Compound; Space group; Method; Remark; Result
Sr2MgPt4Si3; P-4m2; DFT-r2SCAN; -; "principal component of the electric field gradient at the strontium site 2.90 ×10²¹ V/m²; Sr quadrupolar asymmetry parameter η_Q 0.66; magnitude of C_Q(Sr) 21.4 MHz; frequency of the uppermost Sr NQR line 3.44 MHz; principal component of the electric field gradient at the magnesium site 1.09 ×10²¹ V/m²; Mg quadrupolar asymmetry parameter η_Q 0.00"
BaNiZn11; C2/m; DFT-r2SCAN; -; maximum ρλ over the transport axes 16.0 ×10⁻¹⁶ Ω m²
Ca2Fe2Ge2C; C2/m; DFT-r2SCAN; -; "elastic stiffness constant C11 156 GPa; elastic stiffness constant C12 32.7 GPa; elastic stiffness constant C13 29.2 GPa; elastic stiffness constant C22 148 GPa; elastic stiffness constant C23 54.1 GPa; elastic stiffness constant C33 135 GPa"
La2PdO4; P4/ncc; DFT-r2SCAN; -; "2p-projected electron count per O site in the occupied bands 4.8; DOS-weighted average of E − E_VBM over occupied O 2p states -2.73 eV"
MnFeCl5; C2/c; r2SCAN+U+rVV10; -; "average QTAIM atomic volume of Mn 11.2 Å³; average QTAIM atomic volume of Fe 11.4 Å³; average QTAIM atomic volume of Cl 31.8 Å³"
Sr2FeVO6; P4/mmm; r2SCAN+U; -; "average net Bader charge per Sr atom 1.63 e; average net Bader charge per Fe atom 1.90 e; average net Bader charge per V atom 2.36 e; average net Bader charge per O atom -1.25 e"
Ag6Au2Sb; Immm; DFT-r2SCAN; -; "elastic stiffness constant C44 30.2 GPa; elastic stiffness constant C55 31.2 GPa; elastic stiffness constant C66 14.2 GPa"
Cs2Tl2Te2Se; C2/m; r2SCAN+rVV10; -; "interband ε_2 at 0.5 eV 9.0; interband ε_2 at 0.75 eV 8.3; interband ε_2 at 1 eV 9.1; interband ε_2 at 1.25 eV 15; interband ε_2 at 1.5 eV 9.4; interband ε_2 at 2 eV 3.9"
K4Ru2OF10; I4/mmm; DFT-r2SCAN; -; enthalpy of formation -2.50 eV per atom
Ba5Ho8Mn4O21; I4/m; r2SCAN+U shifted to the HSE06 gap; 4f levels left out; "direct absorption onset at α = 1 μm⁻¹ 4.16 eV; calculated absorption threshold measured from the band-gap energy 0.82 eV; direct absorption onset at α = 10 μm⁻¹ 5.55 eV; absorption coefficient at 589 nm from direct transitions 0.00 per μm; ideal solar cell efficiency for a 0.5 μm thick absorber with direct absorption only 0.4 %"
BiRhTeO6; P-31c; r2SCAN shifted to the HSE06 gap; -; "RI at 589 nm (polarization ⊥ c) 2.47; refractive index at 589 nm for light polarized along c 2.34"
C11H24N2O4; P1; DFT-HSE06; -; calculated band-gap energy 6.85 eV
IrPdB; Fdd2; DFT-r2SCAN; -; "lightness (L*) 76; CIE 1976 a* coordinate 1; CIELAB b* (+ yellow, − blue) 1; C* 1"
TaNb4In; C2/m; DFT-r2SCAN; -; "average QTAIM atomic volume of Ta 19.1 Å³; average QTAIM atomic volume of Nb 17.9 Å³; average QTAIM atomic volume of In 21.3 Å³"
Ca3Ni8Sn; R3m; DFT-r2SCAN; -; "principal component of the electric field gradient at the tin site 0.86 ×10²¹ V/m²; Sn quadrupolar asymmetry parameter η_Q 0.00"
AcCuGa6; P4/mmm; DFT-r2SCAN; -; DOS at the Fermi level (SOC included) 0.19 per eV per atom
LaYGaAl; Amm2; DFT-r2SCAN; -; "reflectivity at 450 nm 49 %; reflectivity at 550 nm 47 %; reflectivity at 633 nm 48 %; reflectivity at 650 nm 48 %"
Nb6NiPd; I4/mmm; DFT-r2SCAN; -; mean atomic volume 16.8 A^3/atom
Ba2Au3In4Bi; P-4m2; DFT-r2SCAN; -; maximum ρλ over the transport axes 71.6 ×10⁻¹⁶ Ω m²
Ca2Pd3AuSb4; P-4m2; DFT-r2SCAN; -; "reflectivity at 450 nm 40 %; reflectivity at 550 nm 35 %; reflectivity at 633 nm 47 %; reflectivity at 650 nm 51 %"
Cs3NaSi4; Cmcm; DFT-r2SCAN; -; r2SCAN band gap without spin-orbit coupling 1.55 eV
Sc3Ni8Ga; R3m; DFT-r2SCAN; -; "average QTAIM atomic volume of Sc 10.4 Å³; average QTAIM atomic volume of Ni 13.7 Å³; average QTAIM atomic volume of Ga 15.1 Å³"
Rb3Ru2O6; R3; DFT-r2SCAN; -; mean atomic volume 17.4 A^3/atom
C13H12ClNO; P-1; r2SCAN+rVV10 shifted to the HSE06 gap; -; "zero-frequency electronic refractive index 1.78; electronic dielectric constant 3.19; real refractive index (589 nm) 1.83; long-wavelength Δn 0.306; Δn(589 nm) 0.346; V_d 23"
CuMgGeO4; Imma; DFT-HSE06; -; calculated smallest direct gap 3.82 eV
Sr11CaSb9; Iba2; r2SCAN+rVV10; -; DOS at the Fermi level (SOC included) 0.32 per eV per atom
Y5Si2Sb; I4/mcm; DFT-r2SCAN; -; "average QTAIM atomic volume of Y 19.1 Å³; average QTAIM atomic volume of Si 32.2 Å³; average QTAIM atomic volume of Sb 43.8 Å³"
Sr3Ni2Ga3; C2/m; DFT-r2SCAN; -; mean atomic volume 24.3 A^3/atom
Ba2Ca(PO4)2; C2/m; DFT-r2SCAN; -; calculated band-gap energy 4.47 eV
RbBiCl4; C2/c; r2SCAN+rVV10 shifted to the HSE06 gap; -; "refractive index at 29° from [001] at a wavelength of 589 nm 1.85; principal refractive index at 589 nm (41° from a) 1.91; index of refraction along b at a wavelength of 589 nm 1.92"
Mg2IrP; Amm2; DFT-r2SCAN; metallic, and in good metals electrons carry most of the heat; "K/μ 2.85; longitudinal sound velocity v_L 4.51 km s⁻¹; S-wave velocity V_S 2.20 km s⁻¹; average elastic wave velocity v_m 2.47 km s⁻¹; Debye characteristic temperature 285 K; κ_min 0.74 W/(m·K)"
La4SbAs2S; Imma; r2SCAN+rVV10; -; "magnitude of C_Q(S) 1.37 MHz; frequency of the uppermost S NQR line 0.727 MHz"